Computed values

Formula & Symmetry & Case & Functional & Remark & Highest optical phonon frequency at Γ [cm⁻¹] \\
\hline
hexagonal AuBeAs & P63mc, hexagonal & - & BEEF-vdW & without LO-TO splitting & 473 \\
rhombohedral NiSnF6 & R-3, rhombohedral & - & MACE-MPA-0 (machine-learned potential) & without LO-TO splitting & 595 \\
Rb2SCl6 & Fm-3m & - & r²SCAN & without LO-TO splitting & 342 \\
monoclinic ZrMoS4 & Pm, monoclinic & +1.5% biaxial strain in the (001) plane & rVV10 & without LO-TO splitting & 364 \\